Simulation summary

vdW-DF3-opt1 gives SnInNi (space group I4/mmm, #139) (same cell size and shape as NiAuSn) a density of states within about 0.2 eV of the Fermi level of 0.363 states/eV per atom.
DFT-LDA predicts that GaCuPtIr (space group F-43m, #216) has a density of states within about 0.2 eV of the Fermi level of 0.340 states/eV per atom and a mean Fermi velocity of 6.225 10⁵ m/s.